crystal & symmetry & theory & formation energy [eV atom⁻¹] \\
\hline
SrSnSe2 & P4/mmm & r2SCAN+rVV10 & -1.4 \\
PdInTe4 & P-1 & r2SCAN+rVV10 & -0.3 \\
TcSi$_{23}$O$_{48}$ & C2 & PBE0 & -2.8 \\
Ac$_{2}$MgGeO$_{6}$ & R-3 & hybrid DFT (HSE06) & -2.9 \\
PtCu8 & P-3m1 & DFT (r2SCAN) & -0.1 \\
Fe$_{3}$GaB & C2/m & DFT (r2SCAN) & -0.1 \\
spinel cadmium aluminum sulfide & - & r2SCAN+rVV10 & -1.2 \\
Zn$_{5}$In$_{4}$N$_{6}$ & R-3m & DFT (r2SCAN) & 0.0 \\
BaTbCuSeS$_{2}$ & Pnma & hybrid DFT (HSE06) & -1.9 \\
Zr$_{13}$Nb$_{6}$C$_{18}$O$_{2}$ & R-3m & DFT (r2SCAN) & -1.1 \\
Sc2Te3 & Immm & r2SCAN+rVV10 & -1.4 \\
YSnF$_{7}$ & P2$_{1}$ & rev-vdW-DF2 & -3.3 \\
TaNbC & Pnma & DFT (r2SCAN) & -0.6 \\
ScAl7O12 & R3c & DFT (r2SCAN) & -3.3 \\
HfCo3 & Pm-3m & DFT (r2SCAN) & -0.1 \\
LiCo4P12 & Im-3 & DFT (r2SCAN) & -0.5 \\